Calculated properties

Formula & Symmetry & Case & Theory & Remark & ΔEf [eV] \\
\hline
Ir5W4Zn & P4/mmm & neutral interstitial C atom, pure-element reservoirs, 40-atom supercell & r2SCAN meta-GGA & doubtful & 1.10 \\
TiIrSi & P31m & neutral Si vacancy (next to 6 Ir and 3 Ti), 27-atom cell, from the pure elements & HSE06 hybrid DFT & doubtful: it includes the strain energy of another functional's geometry & 2.95 \\
LaSeSn & I4/mmm & neutral Se vacancy, pure-element reservoirs, 30-atom supercell & DFT (PBEsol) & - & 3.12 \\
PtSTe & C2/m & neutral S on the Pt site, pure-element reservoirs, 36-atom supercell & rVV10 & - & 1.69 \\
CsRbAgSb & P21/m & neutral Ag vacancy, 32-atom cell, from the pure elements & HSE06 hybrid DFT & doubtful: it includes the strain energy of another functional's geometry & 1.33 \\
NiPd3 & P4/mmm & neutral interstitial N atom, 32-site supercell, μ_Pd at the Pd-rich limit & DFT (PBEsol) & - & 0.74 \\
GeMn3Nb2 & R-3m & neutral Mn vacancy, pure-element reservoirs, 24-atom supercell & DFT (PBEsol) & - & 2.37 \\
W3MoSe5Te3 & P1 & neutral Se-on-Te antisite (next to 3 W), 24-atom cell, from the pure elements & rVV10 & doubtful: it relaxed to a cell whose proportions differ from the given one's by over 8% & -0.73 \\
TiCo2Pt & P42/mmc & neutral H interstitial, 32-atom cell, from the pure elements & MACE-MPA-0 (machine-learned potential) & - & 0.04 \\
Ge9Si5 & Cm & neutral Si self-interstitial, 42-site supercell, μ_Si at the Si-rich limit & DFT (PBEsol) & - & 3.48 \\
GeO8Ti2Zr & Cm & neutral Ti self-interstitial, pure-element reservoirs, 36-atom supercell & r2SCAN meta-GGA & - & 0.68 \\
AgCdLaP2 & P3m1 & neutral Cd on the La site, pure-element reservoirs, 45-atom supercell & DFT (PBEsol) & - & 4.56 \\
Pt2S7Sn2Te & Cm & neutral Pt on the S site (site 5 of 5), pure-element reservoirs, 24-atom supercell & DFT (PBEsol) & - & 2.01 \\
CoNi7 & P-6m2 & neutral Ni vacancy (site 3 of 3), 24-site supercell, μ_Ni at the Ni-rich limit & DFT (PBEsol) & - & 1.67 \\
HfTe6TiZr & P3m1 & neutral Zr self-interstitial, pure-element reservoirs, 36-atom supercell & SOGGA11 & doubtful: it includes the strain energy of another functional's geometry & -2.02 \\
GaInN2Sc4 & P-6m2 & neutral N self-interstitial, pure-element reservoirs, 32-atom supercell & BEEF-vdW & doubtful: it includes the strain energy of another functional's geometry & -0.36 \\
AlMn8Ti3 & P3m1 & neutral Ti vacancy (next to 1 Al, 12 Mn and 3 Ti), pure-element reservoirs, 36-atom supercell & MACE-MPA-0 (machine-learned potential) & - & 3.91 \\
P5ScY4 & I4/m & neutral interstitial Li atom, pure-element reservoirs, 30-atom supercell & PET-OMat-S (machine-learned potential) & - & 0.39 \\
TiIrP & Pnma & neutral P-on-Ti antisite, 24-atom cell, from the pure elements & HSE06 hybrid DFT & doubtful: it includes the strain energy of another functional's geometry & 4.03 \\
CaCu6Al6 & C2/m & neutral Al vacancy (site 2 of 3), 26-atom cell, from the pure elements & PET-OMat-S (machine-learned potential) & - & 1.63 \\
Br3Hg2Te & P21/c & neutral Hg vacancy (4-fold site), pure-element reservoirs, 24-atom supercell & rVV10 & - & 1.49 \\
thallium carbonate & C2/m & neutral O self-interstitial, pure-element reservoirs, 36-atom supercell & WC & doubtful: it includes the strain energy of another functional's geometry & 0.29 \\
GeIr2Pt6Si7 & Pm & neutral Pt vacancy (site 3 of 6), pure-element reservoirs, 32-atom supercell & PET-OMat-S (machine-learned potential) & - & 1.54 \\
Ba5Bi2O2 & P4/mmm & neutral Bi vacancy (12-fold site), 36-atom cell, from the pure elements & r2SCAN+rVV10 & doubtful: it includes the strain energy of another functional's geometry & 3.85 \\
N5Ti2VZr2 & I4mm & neutral N vacancy (next to 2 Ti and 4 Zr), pure-element reservoirs, 50-atom supercell & DFT (PBEsol) & - & 2.82 \\
As2BGa & P3m1 & neutral B on the As site (site 2 of 6), pure-element reservoirs, 48-atom supercell & DFT (PBEsol) & - & 2.33 \\
AlGa4Sb5 & I-4 & neutral Al on the Sb site (next to 4 Ga), pure-element reservoirs, 30-atom supercell & DFT (PBEsol) & doubtful & 1.53 \\
Ag2AlSc4Zn & R-3m & neutral Ag vacancy, pure-element reservoirs, 32-atom supercell & SevenNet-l3i5 (machine-learned potential) & - & 1.00 \\
Al5P2AsSb2 & Cm & neutral P vacancy (site 1 of 2), 30-atom cell, from the pure elements & PET-OMat-S (machine-learned potential) & - & 3.47 \\
IrK3LiO4 & C2/c & neutral K vacancy (9-fold site), pure-element reservoirs, 36-atom supercell & DFT (PBEsol) & - & 1.85 \\
Re2SeTe3 & P-1 & neutral Te self-interstitial, pure-element reservoirs, 36-atom supercell & r2SCAN+rVV10 & - & 2.89 \\
AlAu3Mn2 & P4mm & neutral Au vacancy (next to 5 Au and 5 Mn), pure-element reservoirs, 24-atom supercell & r2SCAN meta-GGA & - & 1.22 \\